{"compound": "ZrTe2", "space_group": "C2/m", "system": "(001) surface, 14.5 Å film", "method": "HISS", "density of states within about 0.2 eV of the Fermi level [states/eV per atom]": 0.221}
{"compound": "Ca2PtAs2", "space_group": "C2/m", "method": "DFT-LDA", "density of states within about 0.2 eV of the Fermi level [states/eV per atom]": 0.320}
{"compound": "Ta8Rh", "space_group": "I4/mmm", "method": "DFT-LDA", "density of states within about 0.2 eV of the Fermi level [states/eV per atom]": 0.866}
{"compound": "monoclinic Cu2I3", "space_group": "Cc", "method": "BEEF-vdW", "density of states within about 0.2 eV of the Fermi level [states/eV per atom]": 0.879}
{"compound": "orthorhombic HfNb2P(010)", "space_group": "Cmcm", "system": "4.9 Å film", "method": "HSE06 hybrid DFT", "remark": "doubtful", "density of states within about 0.2 eV of the Fermi level [states/eV per atom]": 0.872}
{"compound": "Sr2Pt3Zn6", "system": "(10-10) film, about 13 Å thick (on the ordered crystal's own axes), with Au for the outermost Pt", "method": "DFT-LDA", "density of states within about 0.2 eV of the Fermi level [states/eV per atom]": 0.423}
{"compound": "ZrRhCuIn", "system": "(110) film, about 9 Å thick, with Ag for the outermost Cu", "method": "HSE06 hybrid DFT", "density of states within about 0.2 eV of the Fermi level [states/eV per atom]": 0.510}
{"compound": "tetragonal Fe2Ge", "space_group": "I4/mmm", "method": "r²SCAN+rVV10", "density of states within about 0.2 eV of the Fermi level [states/eV per atom]": 0.566, "mean Fermi velocity [10⁵ m/s]": 4.877, "spin polarisation near the Fermi level [%]": -49.47, "largest spin moment on one atom [μB]": 2.748}
{"compound": "rhombohedral Ti4TaRu3Cu2(11-20)", "space_group": "R3m", "system": "4.3 Å film", "method": "r2SCAN meta-GGA", "density of states within about 0.2 eV of the Fermi level [states/eV per atom]": 1.040}
{"compound": "tetragonal Rh4Co5(110)", "space_group": "I4/mmm", "system": "10.8 Å film", "method": "rMS-RPBEl", "density of states within about 0.2 eV of the Fermi level [states/eV per atom]": 1.116, "spin polarisation near the Fermi level [%]": -23.23, "largest spin moment on one atom [μB]": 2.005}
{"compound": "cubic MgYPdAu(110)", "space_group": "F-43m", "system": "11.9 Å film", "method": "r2SCAN meta-GGA", "density of states within about 0.2 eV of the Fermi level [states/eV per atom]": 0.608}
{"compound": "cubic SrPdP(001)", "space_group": "P2_13", "system": "6.4 Å film", "method": "r2SCAN meta-GGA", "density of states within about 0.2 eV of the Fermi level [states/eV per atom]": 0.433}
{"compound": "tetragonal Mg3Zn2In(110)", "space_group": "P4/mmm", "system": "6.9 Å film", "method": "r²SCAN+SOC", "remark": "doubtful", "density of states within about 0.2 eV of the Fermi level [states/eV per atom]": 0.313}
{"compound": "orthorhombic FeCo3Ge(110)", "space_group": "Cmcm", "system": "7.6 Å film", "method": "DFT (PBEsol)", "density of states within about 0.2 eV of the Fermi level [states/eV per atom]": 1.006, "spin polarisation near the Fermi level [%]": -51.58, "largest spin moment on one atom [μB]": 2.877}
{"compound": "orthorhombic Hf2TiNi2(001)", "space_group": "Immm", "system": "12.6 Å film", "method": "vdW-DF3-opt2", "density of states within about 0.2 eV of the Fermi level [states/eV per atom]": 1.288}
{"compound": "monoclinic Pd2AuSn4", "space_group": "C2/m", "method": "DFT (PBEsol)", "density of states within about 0.2 eV of the Fermi level [states/eV per atom]": 0.360}
{"compound": "rhombohedral BaIrNiCu(11-20)", "space_group": "R3m", "system": "6.3 Å film", "method": "HSE06 hybrid DFT", "density of states within about 0.2 eV of the Fermi level [states/eV per atom]": 0.431}
{"compound": "monoclinic AuO(001)", "space_group": "C2/c", "system": "7.7 Å film", "method": "DFT-LDA", "density of states within about 0.2 eV of the Fermi level [states/eV per atom]": 0.827}
{"compound": "PtPdZn4", "system": "(100) film, about 8 Å thick (on the ordered crystal's own axes)", "method": "rVV10", "density of states within about 0.2 eV of the Fermi level [states/eV per atom]": 0.317}
{"compound": "tetragonal Ru4CoAl5", "space_group": "P4/mmm", "method": "DFT (PBEsol)", "density of states within about 0.2 eV of the Fermi level [states/eV per atom]": 0.740, "shear modulus (Hill average) [GPa]": 112.8, "Young's modulus (Hill average) [GPa]": 287.6, "elastic constant C11 [GPa]": 327.2, "elastic constant C12 [GPa]": 155.1, "elastic constant C13 [GPa]": 154.2}
{"compound": "tetragonal IrRhCoAl3(110)", "space_group": "P4mm", "system": "4.2 Å film", "method": "DFT-LDA", "remark": "doubtful", "density of states within about 0.2 eV of the Fermi level [states/eV per atom]": 1.049}
{"compound": "Ti4Fe", "space_group": "I4/m", "system": "(100) surface, 3.5 Å film", "method": "r²SCAN+rVV10", "density of states within about 0.2 eV of the Fermi level [states/eV per atom]": 1.091}
{"compound": "Pt2Cu", "space_group": "Pnma", "system": "(001) surface, 16.2 Å film", "method": "N12", "density of states within about 0.2 eV of the Fermi level [states/eV per atom]": 0.895}
{"compound": "orthorhombic ScZnSn(010)", "space_group": "Pnma", "system": "8.6 Å film", "method": "DFT (PBEsol)", "density of states within about 0.2 eV of the Fermi level [states/eV per atom]": 0.662}
{"compound": "monoclinic La2FeCoCGe2(010)", "space_group": "Cm", "system": "8.0 Å film", "method": "DFT (PBEsol)", "density of states within about 0.2 eV of the Fermi level [states/eV per atom]": 0.856}
{"compound": "tetragonal Sc4AsS3(100)", "space_group": "I4/mmm", "system": "13.1 Å film", "method": "r2SCAN meta-GGA", "remark": "doubtful", "density of states within about 0.2 eV of the Fermi level [states/eV per atom]": 0.559}
{"compound": "orthorhombic Y2RhNiAl(100)", "space_group": "Imm2", "system": "6.2 Å film", "method": "r2SCAN meta-GGA", "density of states within about 0.2 eV of the Fermi level [states/eV per atom]": 0.645}
{"compound": "Ag6Cu", "space_group": "R-3m", "method": "HISS", "density of states within about 0.2 eV of the Fermi level [states/eV per atom]": 0.226}
{"compound": "ZrTi2Fe3", "space_group": "P4/mmm", "method": "HSE06 hybrid DFT", "density of states within about 0.2 eV of the Fermi level [states/eV per atom]": 0.172}
{"compound": "orthorhombic NpSi(001)", "space_group": "Cmcm", "system": "10.2 Å film", "method": "DFT (PBEsol)", "density of states within about 0.2 eV of the Fermi level [states/eV per atom]": 2.214}
{"compound": "monoclinic Y6GaTe5(010)", "space_group": "C2/m", "system": "19.2 Å film", "method": "MS1", "density of states within about 0.2 eV of the Fermi level [states/eV per atom]": 0.508}
{"compound": "Ti3TaNb", "space_group": "C2/m", "method": "r2SCAN meta-GGA", "density of states within about 0.2 eV of the Fermi level [states/eV per atom]": 1.279}